Computed values

1. trigonal LiY₃Al₂ (space group P3̄m1, No. 164): DFT-r2SCAN density 3.74 g/cm³, energy above competing phases 2 meV/atom, cohesive energy 3.87 eV/atom, states at Fermi level 0.72 per eV per atom